Calculated properties

Calculations on SiCl4 adsorbed at 9.6 CO nm⁻² precoverage on the Si-terminated tetragonal WSi2(112) surface (1.24 nm² cell) with RPBE//rev-vdW-DF2 (remark: the same calculation in rev-vdW-DF2 missed its lab check on clean surfaces; the surface itself rearranges; the layer rearranges into a lower form than its reference; the layer has a lower arrangement that the search missed; the search may have missed a lower arrangement of the layer; may include a further rebuilding of the surface; the layer is metastable) yield an adsorption energy (negative if bound) of 0.19 eV and a change in adsorption energy from the clean surface (positive if weaker) of -0.04 eV.
With ωB97M-V//r2SCAN+rVV10, we obtain for ZrCp(NMe2)3 adsorbed on bare monoclinic HfO2(001) (coverage 0.95 per nm², intact) (remark: not checked against measurements; partly dissociated, with a bond stretched by over 18%; the surface is metastable, as it has a lower form; a bond of the surface opens) an adsorption energy (negative if bound) of -4.63 eV.